Formula & System & Functional & Result \\
\hline
one Ne atom on free-standing monolayer h-BN with a ten-atom hole (two fused rings) whose 8 rim atoms each carry one H & at the permeation transition state, relaxed defect with two inequivalent sides, one labeled upper & r2SCAN+rVV10 & highest harmonic wavenumber of the guest with the sheet frozen 170 1/cm; harmonic frequency of the adsorbate's 2nd highest mode (frozen substrate) 130 1/cm \\
CO/h-BN (single molecule, free-standing monolayer, vacancy of one N and its three neighbours, 6 rim atoms replaced by O) & at the TS for diffusion through the layer & r2SCAN+rVV10 & highest harmonic wavenumber of the guest with the sheet frozen 2211 1/cm; harmonic frequency of the adsorbate's 2nd highest mode (frozen substrate) 262 1/cm; 3rd largest harmonic wavenumber from the guest-only partial Hessian (sheet fixed) 258 1/cm; 4th highest normal-mode frequency of the guest in the harmonic, frozen-sheet approximation 218 1/cm; 5th highest normal-mode frequency of the guest in the harmonic, frozen-sheet approximation 199 1/cm; magnitude of the imaginary frequency along the path for a fixed sheet 102 1/cm \\